Computed values

Within HSE06, CsTlBa2Br6 [No. 146] is found to have a calculated bandgap energy of 5.32 eV.
RuIr2 [No. 139] was studied in HSE06, where its calculated bandgap energy equals 0.00 eV.
Mo2GaC MAX phase (-2% uniaxial strain along [1-100]) was studied in HSE06, where its calculated bandgap energy equals 0.00 eV. Experiment gives unstrained Mo2GaC (MAX phase, P63/mmc) a band gap of 0 eV (a metal, no gap).
Within PBEsol+D3, AgAuInAlS2Se2 [No. 5] (remark: doubtful: it includes the strain energy of another functional's geometry) is found to have a formation energy of -0.47 eV per atom.
ZnSiN2 [I-42d] (+2% biaxial strain in the (110) plane, other dimensions held) was studied in PBEsol, where its elastic strain energy equals 12.54 meV per atom and its average in-plane normal stress (+ tensile, − compressive) equals 9.430 GPa.
Co6ZnGaSn4 [No. 191] was studied in r2SCAN (remark: doubtful), where its volume equals 16.4 Å^3/atom.
Within optB88-vdW, Y3LuCo4 [No. 8] (at 5 GPa) is found to have a density of states within about 0.2 eV of the Fermi energy of 0.916 states/eV per atom.
Within HSE06+D3(BJ), ZnSiSe3 [R-3] is found to have a formation energy of -0.48 eV per atom.